TASK run on interstitial hydrogen near the interface of SiO2 with Si0.75Ge0.25(110) pseudomorphically strained to Si, amorphous SiO2 layer, 5.2 Å away from interface 2, bonded to 1 oxygen when the charge is +1 and to 1 silicon when it is -1 (remark: one site in one model; one charge is only metastable; its depth differs with its charge; the same calculation in HSE06 missed its lab check) finished: transition level above valence band of Si0.75Ge0.25 (+1/0) = 1.27 eV